Computed values

| Compound | Symmetry | Case | Functional | Strain energy [meV per atom] | σ_uniaxial (tensile > 0) [GPa] |
|---|---|---|---|---|---|
| wurtzite boron phosphide | #186 | [0001] axis strained uniaxially by +1% | RPBE | 1.526 | 4.191 |